## a-InGaZnO4 (low density, 4.75 g/cc), O atom (bonded to 3 In at 2.04 to 2.13 Å) (the lower in coupling of 2 such), defect-free, melt-quenched sample 4
r2SCAN results
remark: such values missed their lab check; a learned potential made the glass; the sign means little, as η is near 1
¹⁷O QCC (C_Q): -3.35 MHz
quadrupolar asymmetry: 0.97